We ran RPBE//r2SCAN+rVV10 on the etch step *MoF2 + *F → MoF3(g) (the Mo is an adatom, and takes F from the terrace) on Mo(110) with 0.9 F per nm² on its terrace (1.12 nm² cell) (remark: not checked against measurements) and found that its reaction energy to the adsorbed product in its lowest form found is 0.24 eV.